DFT results

[ωB97X-D3(BJ)] gaseous BMe2(OSiMe3), name: dimethyl(trimethylsiloxy)borane: ZPVE = 5.292 eV
[PBE0-D3(BJ)] gaseous [Ga(NEt2)]2: permanent dipole moment = 0.01 D, E_HOMO = -4.81 eV, calculated energy difference between the LUMO and the HOMO = 3.67 eV, E_ZPE = 726.7 kJ/mol, S°_298 = 561 J/(mol K), harmonic wavenumber of the strongest infrared band = 2959 cm-1
[r2SCAN] amorphous InGaZnO_x (In/Ga/Zn molar ratio 1/3/2), hydroxyl's H at interstitial H (charge +1) (remark: such values missed their lab check, which had only other elements; a learned potential made the glass): average absolute value of C_Q(²H) across 21 sites = 0.244 MHz, ²H C_Q magnitude (min. of 21 sites) = 0.163 MHz, ²H C_Q magnitude (max. of 21 sites) = 0.297 MHz, 1σ scatter of absolute ²H C_Q values over 21 sites = 0.043 MHz, ²H C_Q magnitude (mean of the 4 sites on O bonded to 1 In and 1 Ga) = 0.224 MHz, size of the quadrupole coupling C_Q of ²H (mean over the 3 sites where its O is bonded to 1 In, 1 Ga and 1 Zn) = 0.261 MHz
[r2SCAN+rVV10 with PBEsol's Born charges and ε∞] TiO₂:Al (rutile, 2 Al_Ti + 1 V_O in 12 f.u.), one quasi-random cell, stress-free, space group P1, the ideal rutile cell's axes a ≤ b, single domain at 0 K and fixed strain (remark: this method missed its lab check; the cell is polar, so this may be a frozen ferroelectric's response; undoped rutile TiO2 comes out much too soft): large-signal permittivity along c over ±1 MV/cm = 125, induced polarization at 1 MV/cm in the stiffer direction along the c axis = 10.71 μC/cm2, stored energy density at 1 MV/cm along c (stiffer field polarity) = 5.10 J/cm³, P_ind (1 MV/cm, c axis, softer polarity) = 11.33 μC/cm2, U_stored (E = 1 MV/cm, E ∥ c, softer polarity) = 5.43 J/cm³
[a collision-limit estimate on ωB97M-V//PBE0-D3(BJ)] gas-phase reaction Ge(iPr-fmd)2 → Ge(iPr-fmd) + iPr-fmd, iPr-fmd: N,N'-diisopropylformamidinato (remark: not checked against measurements): log10 of the upper-bound first-order rate constant (s⁻¹) in the high-pressure limit at 200 °C = -11.9, log10 of the upper-bound first-order rate constant (s⁻¹) in the high-pressure limit at 300 °C = -6.0, log10 of the upper-bound first-order rate constant (s⁻¹) in the high-pressure limit at 400 °C = -1.9
[transition-state theory on optB88-vdW//r2SCAN+rVV10] methylated amorphous SiO2 (a model of SiOCH), with 2.8 Si-CH3 and 1.4 OH per nm², reaction O-H* + Ru(C6H6)(chd) → O-Ru(C6H6)(chd·H)* (Ru(C6H6)(chd) = (benzene)(1,3-cyclohexadiene)ruthenium), 1.45 nm² cell, gas at 10 Pa (remark: r2SCAN+rVV10 missed its lab check on sticking probabilities; a lower path may exist; one patch of a glass that a learned potential made; the product can fall back, so it assumes a further step that takes 1 s; the slab may have a lower form): log10 of the net turnover frequency in s⁻¹ at 150 °C, neglecting competing reactions = -5.8, log10 of the net turnover frequency in s⁻¹ at 250 °C, neglecting competing reactions = -7.7, log10 of the net turnover frequency in s⁻¹ at 350 °C, neglecting competing reactions = -9.0, log10 of the net turnover frequency in s⁻¹ at 450 °C, neglecting competing reactions = -9.9
[rev-vdW-DF2//r2SCAN+rVV10] clean (110) surface of AlAs, reaction Te (adatom) + As (top layer) → Te (top layer) + As (adatom) (an adatom's exchange into the top layer), A = 1.36 nm² per surface cell (remark: not checked against measurements): ΔE_rxn = 0.03 eV
[DD-PBE0 on HSE06 geometries] cubic diamond (carbon), hydrogen–vacancy complex (Hᵢ–Vac_C), charge 0, spin 3/2, about C3v symmetry, nucleus: C with 4 C at 1.49 to 1.55 Å, 1.49 Å from the atom with the most spin, mean of 3 alike (remark: a state with opposed spins is lower; not HSE06's ground state): A_iso(¹³C) = -6.85 MHz, anisotropic ¹³C HFC A_aniso (A∥ = A_iso + 2A_aniso) = 1.02 MHz, local spin population from Voronoi analysis = 0.007 electrons
[rev-vdW-DF2 + harmonic transition-state theory] inward diffusion of O at the Rh(111) surface, the most weakly bound atom of an adsorbed layer of 10.6 O atoms/nm² (6 per cell), with the others left on the surface, from its most stable site up to 2.15 Å deep to that 2.15 to 4.3 Å deep (remark: not checked against measurements): decimal logarithm of the rate constant k in reciprocal seconds at 200 °C = -8.6, decimal logarithm of the rate constant k in reciprocal seconds at 300 °C = -4.8, decimal logarithm of the rate constant k in reciprocal seconds at 400 °C = -2.2
[HISS] an O vacancy near the interface of amorphous SiO2 on amorphous InGaZnO4 (model 2), 5.3 Å into the amorphous SiO2 from interface 2, total charge +1, reaction: among the atoms of Si-H-Si, a step that breaks O-Si and Si-H and forms Si-Si and O-H (remark: one path at one site in one model; a more direct path may be much lower; an end point may not be fully relaxed; may include a change elsewhere in the stack; more than one step, with one saddle converged; the path dips below its start; not checked against measurements): forward reaction barrier = 3.05 eV
[RPBE//rev-vdW-DF2] the reaction Ir(MeCp)(chd)* → Ir(cyclo[CH2CHCHCHCHCH])(MeCp)* + H* on Ir(111) precovered with 5.0 O per nm², 1.61 nm² cell, chd: 1,3-cyclohexadiene: ΔE_a,app (covered − clean), with gas-phase reference states = -0.20 eV
[ωB97M-V//ωB97X-D3(BJ)] gas-phase NH₂ elimination from SnH(NH₂)₃⁻ yielding SnH(NH₂)₂⁻ (remark: not checked against measurements; the ion is at best metastable): E_diss at 0 K = 1.18 eV
[LAK on r2SCAN geometries] amorphous InGaZnO_x (In/Ga/Zn molar ratio 3/1/1), non-defective (remark: such values missed their lab check; a learned potential made the glass): ¹⁷O C_Q magnitude averaged over sites and over 4 quenched models = 3.05 MHz, site-averaged absolute NQCC (C_Q) of O-17, minimum among 4 quenched structures = 2.87 MHz, upper end of the range of mean ¹⁷O C_Q magnitudes across 4 quenched samples = 3.24 MHz, scatter (1σ) of the mean size of the quadrupole coupling C_Q of ¹⁷O (over 4 quenched samples) = 0.16 MHz, mean size of the quadrupole coupling C_Q of ⁶⁷Zn (mean over 4 quenched samples) = 22.2 MHz, mean size of the quadrupole coupling C_Q of ⁶⁷Zn (lowest of 4 quenched samples) = 19.8 MHz
[r2SCAN] Ge:P (Fd-3m, 3.12 at.% substitutional, N_P = 1.4×10²¹ cm⁻³), neutral dopants in a periodic supercell, lattice constants fixed at the undoped r2SCAN values, -43m site symmetry (remark: not checked against measurements): mean bond distance between the phosphorus atom and its first neighbours = 2.429 angstrom, displacement Δr of P relative to the host lattice site = 0.00 angstrom, avg. NN bond length of the replaced host atom (undoped) = 2.458 angstrom
[transition-state theory on optB88-vdW//r2SCAN+rVV10] bare tungsten(110), reaction MoCl5 → MoCl4* + Cl* at a full inhibitor layer of CF3COOH (bound by CF3COOH → C2OF3* + O* + ½ H2; 3.4 per nm²), at a gas pressure of 10 Pa, in a 1.48 nm² simulation cell (remark: not checked against measurements; from a constrained structure, not a true saddle; the product can fall back, so it assumes a further step that takes 1 s; with estimated vibrations): log10 of the net turnover frequency in s⁻¹ at 250 °C, neglecting competing reactions = -8.1, log10 of the net turnover frequency in s⁻¹ at 400 °C, neglecting competing reactions = -9.4, log10 of the net turnover frequency in s⁻¹ at 550 °C, neglecting competing reactions = -10.2
[r2SCAN-D4//ωB97X-D3(BJ)] the gas-phase dissociative electron attachment e⁻ + InMe(Me-amd) → InMe⁻ + Me-amd, Me-amd: N,N'-dimethylacetamidinato (remark: not checked against measurements): 0 K thermochemical limit for the reaction = 1.67 eV
[r2SCAN on HSE06 geometries] β-silicon nitride in P6₃/m, No. 176, nitrogen vacancy defect (Vac_N), charge 0, spin 1/2, on the N site with 3 Si at a mean 1.73 Å, about Cs symmetry, nucleus: N with 3 Si at 1.73 to 1.74 Å, 1.74 Å from the atom with the most spin, mean of 2 alike: ¹⁴N nuclear quadrupole coupling constant = -2.21 MHz, local spin population from Voronoi analysis = 0.045 electrons
[ωB97M-V//ωB97X-D3(BJ)] AsH₂(OH) → AsH(OH) + H (gas phase) (remark: not checked against measurements): bond dissociation energy at 0 K = 2.91 eV
[HSE06 on r2SCAN+rVV10 geometries] freestanding Hf₀.₅Zr₀.₅O₂ membrane with (010) faces and 8 cation layers, derived from the polar oIII polymorph (Pca2_1), [001] polar axis, Hf and Zr on alternating atomic planes, H₂O adsorbed on both surfaces at 2 per 27 Å² each (remark: not checked against measurements; sensitive to the arrangement of H): abs. face-to-face vacuum-level offset = 0.00 eV, IP − IP_bare (each from the bulk valence band edge and averaged over both faces) = -0.65 eV
[transition-state theory on r2SCAN+rVV10] OH-terminated amorphous Al₂O₃ (7.2 OH nm⁻²), MoO2Cl2 adsorbed on a full inhibitor layer of dichlorodimethylsilane (bound by SiMe2Cl2 + H* → SiC2H6Cl* + HCl; 3.6 per nm²), at a gas pressure of 10 Pa, in a 1.11 nm² simulation cell (remark: not checked against measurements; one patch of a glass that a learned potential made; the slab has a lower form; with estimated vibrations): log10 θ_eq of the intact molecule at 400 °C, neglecting reactions = -10.1
[transition-state theory on r2SCAN+rVV10] OH-terminated amorphous HfO₂ (6.7 OH nm⁻²), reaction O-H* + HfCp(OMe)3 → O-Hf(C5H5)(OMe)2* + MeOH (HfCp(OMe)3 = (cyclopentadienyl)trimethoxohafnium), at a gas pressure of 10 Pa, in a 1.19 nm² simulation cell (remark: this method missed its lab check on sticking probabilities; one patch of a glass that a learned potential made): k_B T² d ln k/dT for the reaction from the adsorbed state at 250 °C = 0.82 eV, log10 of the prefactor of the reaction from the adsorbed state in s⁻¹ at 250 °C = 13.7, log k (base 10, k in s⁻¹) for the surface reaction from the adsorbed state at 250 °C = 5.8, log10 of the reaction probability per surface collision at 250 °C = 0.0
[PBEsol] As substituting for Si at the Σ13 (510)[001] symmetric tilt grain boundary in diamond-cubic Si, q = +1, boundary area per solute 1.51 nm² (remark: not checked against measurements; no finite-size charge correction): minimum segregation energy over all sites, relative to a substitutional site in bulk Si (negative if bound) = -0.17 eV
[scalar-relativistic r2SCAN] Br + Cs system (two neutral atoms in free space), spin-polarized (unrestricted), lowest state found: N_α − N_β at R = 1.4 Å = 2, N_α − N_β at R = 1.5 Å = 0.00, N_α − N_β at R = 1.6 Å = 0.00, N_α − N_β at R = 1.8 Å = 0.00, N_α − N_β at R = 2 Å = 0.00, N_α − N_β at R = 2.2 Å = 0.00
[r2SCAN] amorphous InGaZnO_x (In/Ga/Zn molar ratio 2/2/1), O atom (bonded to 3 In and 1 Ga at 1.85 to 2.44 Å), defect-free, melt-quenched sample 7 (remark: such values missed their lab check; a learned potential made the glass): ¹⁷O QCC (C_Q) = 2.48 MHz, asymmetry parameter η of the electric field gradient tensor = 0.68